Within r²SCAN, interstitially incorporated Ag in H-containing amorphous SiBCN (8% H) (charge -1, mean over cells' lowest sites) (remark: this method missed its lab check; the glass is a bond-switching model; the guest binds to a flaw of the glass in some cells) is found to have a distance from Ag to its nearest atom of 2.02 Å.
interstitially incorporated Ag in H-containing amorphous SiOCN (11% H) (charge 0, mean over cells' lowest sites) was studied in r²SCAN (remark: this method missed its lab check; the glass is a bond-switching model), where its distance from Ag to its nearest atom equals 2.47 Å.
interstitially incorporated Ag in amorphous AlN (charge -1, mean over cells' lowest sites) was studied in r²SCAN (remark: this method missed its lab check; a learned potential made the glass), where its distance from Ag to its nearest atom equals 2.31 Å.